{"formula": "beta-silicon nitride", "sg": "P63/m", "case": "Al at the Si position complexed with a missing N atom, Cs-symmetric defect, net charge -1", "xc": "PBEsol at r2SCAN's lattice", "average distance between the defect Al atom and 3 neighboring N atoms [angstrom]": 1.882}